{"compound": "AbC BaC-stacked ZrSSe on SnS2, with ZrSSe ordered S-Zr-Se from the bottom", "system": "sites lettered from the bottom, anions in capitals, strained to a common lattice", "method": "r2SCAN+rVV10", "remark": "not checked against measurements", "VBM at Γ relative to the vacuum level above [eV]": -6.170, "layer-projected weight of the valence band maximum (VBM) on layer 1 from the bottom [%]": 0.00, "layer-projected weight of the valence band maximum (VBM) on layer 2 from the bottom [%]": 100, "conduction band edge at M with respect to the vacuum level above the slab [eV]": -5.293, "wavefunction weight on layer 1 from the bottom at the conduction band edge Ec [%]": 95, "wavefunction weight on layer 2 from the bottom at the conduction band edge Ec [%]": 5}
{"compound": "p(2×2) buckled-dimer reconstruction of clean Si(100)", "system": "band of the Mo-Cl stretch of Cl bonded to Mo (mixed with the motion of the slab's own bonds; one mode per cell) at the reacting site after the step MoO2Cl2 → MoO2Cl* + Cl*, 1.2 nm² cell", "method": "r2SCAN+rVV10", "remark": "not checked against measurements; the product may have lower forms; less sure, as it couples to atoms that were held", "IR intensity per cell with the field normal to the surface [km/mol]": 0.8}
{"compound": "Co at the coincidence interface of Mo(110) with TiN(001)", "system": "one solute atom per 0.84 nm², matched at 12:10 surface cells, rotated by 26.2°, TiN strained by -1.9% and -4.1%", "method": "RPBE", "remark": "the same calculation in r2SCAN missed its lab check; an idealized interface, with no sites tried inside the TiN; the fracture surfaces are metastable", "ΔW_sep per solute atom (Rice-Wang), solute on the TiN fracture surface, negative for embrittlement [eV]": 3.46}
{"compound": "Al-vacancy defect near the interface of pseudomorphically strained Al0.25Ga0.75N on GaN(0001)", "system": "1.6 Å into the Al0.25Ga0.75N from interface 1, the Ga face, (0001), of GaN against Al0.25Ga0.75N, at a site bonded to 4 N", "method": "r2SCAN", "remark": "one site in one model; a metastable level in HSE06; a broken-symmetry spin state; the same calculation in HSE06 missed its lab check", "ε(+1/0) − E_VBM, GaN [eV]": 0.05}
{"compound": "cassiterite (tin(IV) oxide)", "system": "Sn vacancy next to Ta at the Sn position, charge -2, spin 1/2, about C1 symmetry, nucleus: Ta with 6 O at 1.82 to 2.15 Å, part of the defect, 5.03 Å from the atom with the most spin", "method": "r2SCAN on HSE06 geometries", "N↑ − N↓ in the atom's Voronoi cell [electrons]": 0.000}
{"compound": "HfAl3", "space_group": "I4/mmm", "system": "free-standing [100] NW (diameter 1.05 nm), D022 structure, 20 atoms per repeat, as Al15Hf5, 300 K, current along the wire", "method": "RPBE on rescaled r2SCAN geometries", "remark": "not checked against measurements; partly reconstructed from the ideal cut", "ballistic conductance at E − EF = -0.2 eV [G₀]": 6.48, "ballistic conductance at E − EF = -0.1 eV [G₀]": 6.41, "ballistic conductance at E − EF = +0.1 eV [G₀]": 6.62, "ballistic conductance at E − EF = +0.2 eV [G₀]": 6.78}
{"compound": "InSb (F-43m) with Hg on 3.12% of the In sites (4.5×10²⁰ cm⁻³)", "system": "periodic array of neutral dopants, at the undoped r2SCAN+rVV10 lattice, no spin-orbit coupling", "method": "r2SCAN", "remark": "the same calculation in HSE06 missed its lab check", "theoretical hole-induced band gap change in the pristine host (jellium model, equal carrier density) [eV]": 0.004, "optical gap widening in a charged cell of the undoped host with as many holes and a uniform negative background [eV]": 0.407, "hole effective mass from the plasma frequency (undoped host in jellium, same p) [mₑ]": 0.377, "unscreened ħω_p (undoped host, same hole concentration in jellium) [eV]": 1.28}
{"compound": "SiO2 on (11-20) 4H-SiC", "system": "C atom (bonded to 3 C at 1.56 to 1.57 Å; 0.5 Å from the defect's centre; 6.5 Å into the 4H-SiC from the interface) at a Si vacancy (charge +1; spin moment 1 μB; 6.8 Å into the 4H-SiC from the interface) in a stack", "method": "HSE06 ΔSCF", "remark": "atoms' shifts narrowly missed their lab check; one small model of the interface; the mean of any spin-split line; atoms move off their sites", "ΔEB(C 1s) relative to the mean EB inside the 4H-SiC without the defect [eV]": 2.61}
{"compound": "titanium(IV) carbide (TiC)", "space_group": "Fm-3m", "system": "one F atom captured by the Ti monovacancy, F next to 5 Ti and 2 C, host C displaced off the lattice sites", "method": "RPBE on rescaled r2SCAN geometries", "remark": "not checked against measurements; the lone vacancy reconstructs, with host C displaced off the lattice sites", "interstitial F–vacancy binding energy without zero-point correction (positive = attractive) [eV]": 3.31, "F–vacancy binding energy (relative to interstitial F, positive for attraction, with r2SCAN ZPE correction) [eV]": 3.30}
{"compound": "gaseous NbPhCl4", "system": "name: tetrachloro(phenyl)niobium", "method": "r2SCAN-D4//ωB97X-D3(BJ)", "remark": "not checked against measurements", "vertical ionisation energy (VIE) [eV]": 8.99, "IE_ad [eV]": 8.45, "vertical electron affinity (VEA) [eV]": 2.28, "adiabatic electron affinity [eV]": 2.66, "vertical detachment energy of the anion [eV]": 2.80}
{"compound": "Al(C2H5)3 adsorbed on Al-terminated RuAl(100) precovered with 5.6 Cl per nm²", "system": "1.07 nm² cell", "method": "optB88-vdW//rev-vdW-DF2", "remark": "the same calculation in rev-vdW-DF2 missed its lab check on clean surfaces; the search may have missed a lower arrangement of the layer", "adsorption energy E_ads (negative = bound) [eV]": -1.93}
{"compound": "GeS2 (amorphous)", "system": "reaction Ge-S + H2 → Ge-H + H-S of one molecule with one Ge-S bond, at one 2.26 Å bond picked as typical, with the attacked Ge bonded to 4 S, and the leaving S to 2 Ge at an angle of 82° to the bond, at the transition state", "method": "r2SCAN+rVV10", "remark": "a learned potential made the glass", "Bader effective charge of the Ge being attacked [e]": 1.39, "AIM charge on the departing sulfur atom [e]": -0.81, "Bader charge on the attacking H atom of the molecule [e]": -0.09, "AIM charge on the hydrogen atom being transferred [e]": 0.08}